{"compound": "InCu3O2", "space_group": "R-3m", "system": "(0001) surface, 6.5 Å film", "method": "GGA-PBEsol", "E_vac − E_CBM [eV]": 3.89}
{"compound": "Mg3Cd", "space_group": "P63/mmc", "system": "(0001) surface, 12.7 Å film", "method": "PET-OMAD-S (machine-learned potential)", "specific surface energy [J/m^2]": 0.59}
{"compound": "Co-Cu compound CoCu₅", "space_group": "P2/m", "method": "GGA-PBEsol", "mean atomic volume [Å³ per atom]": 11.2}
{"compound": "L11 CuNi(112̄0)", "space_group": "R3̄m", "system": "6.2 Å film", "method": "r2SCAN meta-GGA", "workfunction [eV]": 4.43}
{"compound": "nickel oxide Ni₂O₃", "space_group": "R3̄c", "system": "(0001) surface, 6.6 Å film", "method": "GGA-PBE", "remark": "doubtful: the gap is so narrow that the bands may be crossed or inverted", "calculated band gap [eV]": 0.02}
{"compound": "Eu3Zn6As5P", "space_group": "P31m", "method": "GGA-PBEsol", "E_form [eV per atom]": -0.70}
{"compound": "WPtS₃Te", "space_group": "P3m1", "system": "Ta incorporated on the W sublattice (TaW), 1 in 4", "method": "rev-vdW-DF2", "remark": "doubtful", "cell parameter along the c axis [Å]": 12.19}
{"compound": "monoclinic NbTe2", "space_group": "C2/m", "system": "neutral Te vacancy (site 3 of 3), 27-atom cell", "method": "GGA-PBEsol", "density of states within about 0.4 eV of the Fermi energy [states/eV per atom]": 0.532}
{"compound": "In₃P₂Sb", "space_group": "P3m1", "method": "GGA-PBEsol", "remark": "doubtful", "elastic stiffness coefficient c44 [GPa]": 22.55, "VRH Poisson's ratio": 0.324, "estimated Vickers hardness (empirical correlation) [GPa]": 3.339, "aggregate compressional wave velocity V_P [km s⁻¹]": 4.058, "v_t (polycrystal) [km s⁻¹]": 2.069, "Debye temperature from elastic constants [K]": 226.5}
{"compound": "Ni-Cu compound NiCu₅", "space_group": "C2/m", "system": "(010) surface, 15.1 Å film", "method": "PET-OMat-S (machine-learned potential)", "specific surface energy [J/m^2]": 1.75}
{"compound": "Ga2Al3Sb5", "space_group": "C2", "system": "Sn substituting for Ga, 1 in 6", "method": "GGA-PBEsol", "remark": "doubtful", "substitution energy E_sub [eV]": 0.84}
{"compound": "ordered YbSe₀.₂₅S₀.₇₅", "space_group": "Pm3̄m", "method": "HSEsol", "calculated band gap [eV]": 0.65}
{"compound": "titanium platinum silicide TiPtSi", "space_group": "F4̄3m", "system": "neutral Pt monovacancy (VPt), 24-atom cell, from the pure elements", "method": "GGA-PBE", "formation energy E_f [eV]": 3.32}
{"compound": "MgHg2STe2", "space_group": "P3m1", "system": "(11-20) surface, 4.5 Å film", "method": "GGA-PBEsol", "ionization potential [eV]": 5.48}
{"compound": "GeP₃", "space_group": "R3̄m", "method": "GGA-PBEsol", "E_form [eV per atom]": -0.06}
{"compound": "CSi₅", "space_group": "P3m1", "system": "B incorporated on the Si sublattice (BSi) (site 2 of 5), 1 in 20", "method": "SevenNet-l3i5 (machine-learned potential)", "substitution energy E_sub [eV]": -0.35}